DFT results

Cu2HgGeTeSe3 [Cm], neutral Cu vacancy by r2SCAN+rVV10 → vacancy-induced Δμ_tot 0.00 μB
Ce2FeRu3 [R-3m], neutral Fe vacancy by r2SCAN+rVV10 → vacancy-induced Δμ_tot 2.57 μB
PtAu [R-3m], neutral Au vacancy by DFT (r2SCAN) → vacancy-induced Δμ_tot 0.00 μB
Ti2VO4 [Fdd2], neutral vanadium vacancy by r2SCAN+U → vacancy-induced Δμ_tot -1 μB